[DFT-LDA] chalcopyrite CdSnSb2: heat of formation = 0.0 eV atom⁻¹
[r2SCAN meta-GGA] Cu2HgGeTe2SSe (space group Cm): mean S–neighbor distance (4 nearest neighbors) = 2.399 Å, mean Te–neighbor distance (4 nearest neighbors) = 2.626 Å
[HSE06+D3(BJ)] uzonite (tetraarsenic pentasulfide), under 2 GPa: lowest zone-center optical phonon frequency (negative if imaginary) = 37.13 1/cm
[HSE06 hybrid DFT] monoclinic yttrium sesquiselenide (Y2Se3) (space group C2/c): calculated electronic band gap = 2.2 eV
[r2SCAN+D3(BJ)] Bi2TaNbO8 (space group C2): electron effective mass = 1.40 m_0
[HSE03] LaBiTiAlO6 (space group R3): net magnetization = 0.1 μ_B/atom
[DFT (PBEsol)] trigonal TaTi2C2N (space group P3m1): heat of formation = -1.1 eV atom⁻¹
[revPBE0] orthorhombic Rb2TlKH4 (space group Cmmm): calculated minimum vertical band gap = 3.792 eV, modulus of rigidity (Hill average) = 9.34 GPa, VRH Young's modulus = 22.33 GPa, ν_VRH = 0.196, polycrystalline longitudinal elastic wave velocity v_l = 2.694 km/s, polycrystalline transverse sound velocity = 1.657 km/s
[r2SCAN meta-GGA] GaAlS3 (space group Cc), +0.5% uniaxial strain along [001]: cell parameter a = 11.29 Å, unit-cell parameter b = 6.466 Å, unit-cell parameter c = 7.074 Å, density = 2.910 g/cm³, average nearest-neighbor distance = 2.232 Å, min. S–1NN distance = 2.185 Å
[r2SCAN meta-GGA] CsSrH2F (space group P4/mmm), at 0.5 GPa: static relative permittivity = 14
[DFT (PBEsol)] Cu7Co (space group Fm-3m), on the lattice of Rh7Co (remark: without LO-TO splitting): highest optical phonon frequency at Γ = 175 1/cm
[DFT-LDA] monoclinic Ca2Os2SiGeC (space group Cm) (remark: doubtful: it includes the strain energy of another functional's geometry): heat of formation = -0.5 eV atom⁻¹